DFT results

When a (10-10) surface slab of In2Rh (around 13 angstroms thick, outermost indium swapped out for gallium) is calculated with PBEsol, the work function φ is 4.5 eV.
We ran RS-DDH on hexagonal GaYO3 (space group No. 185) and found that its calculated maximum gap around the Fermi energy is 5.557 eV and its calculated E_gap (HOMO-LUMO) is 5.557 eV.
We ran r²SCAN+D3(BJ) on Ca on the Sr site in Sc2Sr2BaO6 (space group No. 139) (1 out of 6) (remark: doubtful: it includes the strain energy of another functional's geometry) and found that its substitution energy is 0.3 eV.
We ran PET-OMat-S (machine-learned potential) on a neutral S vacancy in TlYbS2 (space group R-3m) (28-atom cell, from the pure elements) (remark: doubtful: it relaxed to a cell whose proportions differ from the given one's by over 8%) and found that its energy of formation is 3.7 eV.
When the (110) facet of SrBa2SeO6 (space group No. 225) (slab thickness = 11.8 Å) is calculated with PBEsol, the valence band maximum below the vacuum level is 4.7 eV.
We ran HSE06 on Ag on the In site in epsilon-indium(III) sulfide (1 out of 16) (remark: doubtful) and found that its calculated maximum gap around the Fermi energy is 0.791 eV. When undoped In2S3 (β, I41/amd) is measured, the band gap is 2.0 eV.
When a neutral Ag monovacancy in BiAg2SrF8 (space group No. 2) (pure-element reservoirs, 36-atom supercell) is calculated with HSE06 (remark: doubtful: it includes the strain energy of another functional's geometry), the energy of formation is 2.2 eV.
When the (11-20) facet of AlGaIrCa (space group No. 160) (slab thickness = 12.8 Å) is calculated with r2SCAN, the nearest-neighbor distance averaged over all atoms is 2.591 Å, the film thickness (nucleus to nucleus) is 10.89 Å and the minimum interatomic distance is 2.407 Å.
When Y5ScPt6 (space group C2/m) is calculated with PBEsol, the density of states N(E) averaged over approximately EF ± 0.4 eV is 0.584 states/eV per atom.
When a neutral Ga-on-As antisite defect (site 4 of 4) in AlGa3As4 (space group No. 4) (calculated in a cell of 64 atoms) is calculated with r2SCAN, the calculated E_gap (HOMO-LUMO) is 0.059 eV.
When the (100) facet of MoUC2 (space group No. 62) (slab thickness = 11.2 Å) is calculated with r2SCAN, the surface energy per unit area is 3.5 J m⁻².
When Sc5YC2 (space group No. 12) is calculated with r²SCAN+SOC, the density of states N(E) averaged over approximately EF ± 0.4 eV is 0.972 states/eV per atom and the Y3C–Sc3C mixing energy (Immm endmembers as reference) is 21.52 meV per atom.
We ran r2SCAN on Mo8Ta (space group No. 139) and found that its density of states N(E) averaged over approximately EF ± 0.2 eV is 0.519 states/eV per atom.
When a neutral Sn monovacancy in a sheet of SnCu2Cl6 (pure-element reservoirs, 36-atom supercell) is calculated with HSE06 (remark: doubtful: it includes the strain energy of another functional's geometry), the energy of formation is 3.5 eV.
We ran PBEsol on the (100) facet of AgMgBa (space group No. 139) (slab thickness = 9.4 Å) and found that its surface energy per unit area is 0.6 J m⁻².
When Ir on the vanadium site in V2CaO5 (space group No. 59) (1 out of 8) is calculated with r2SCAN, the net spin magnetisation per cell is 0.000 μ_B and the highest spin magnetic moment among all atomic sites is 1.015 μ_B.
We ran HSE06+D3(BJ) on GaInSe3 (space group No. 36) (remark: doubtful: it includes the strain energy of another functional's geometry) and found that its E_form is -0.7 eV/atom.
When Mo5Sc (space group No. 12) is calculated with r2SCAN, the density of states N(E) averaged over approximately EF ± 0.2 eV is 0.657 states/eV per atom.
We ran MACE-MPA-0 (machine-learned potential) on Ti2V4W3 (space group P-3m1) and found that its lowest zone-centre optic mode frequency (negative when imaginary) is 84.02 cm⁻¹.
When RuV2 (space group No. 164) is calculated with MACE-MPA-0 (machine-learned potential), the elastic constant C44 is 104.0 GPa, the Poisson's ratio (Voigt–Reuss–Hill average) is 0.330, the longitudinal sound velocity vl (polycrystalline) is 6.700 km s⁻¹, the transverse acoustic velocity vT in polycrystalline form is 3.375 km s⁻¹ and the Debye temperature from elastic constants is 472.7 K.
We ran r2SCAN on a neutral N monovacancy (next to 3 Al, 2 Sc and 1 Y) in Al2ScYN4 (space group No. 12) (pure-element reservoirs, 32-atom supercell) and found that its energy of formation is 4.2 eV.
We ran r2SCAN on a neutral Mg vacancy in MgYAu4Al2 (space group R-3m) (32-atom cell) and found that its mean outward relaxation of the nearest neighbours around the defect is -0.167 Å and its largest atomic shift in the host crystal is 0.219 Å.
When Sn4CdTe5 (space group No. 79) is calculated with HSE06 (remark: doubtful: it includes the strain energy of another functional's geometry), the E_form is -0.3 eV/atom.
We ran r2SCAN on the (100) facet of Ga3PtBa (space group No. 107) (slab thickness = 8.9 Å) and found that its work function φ is 3.5 eV.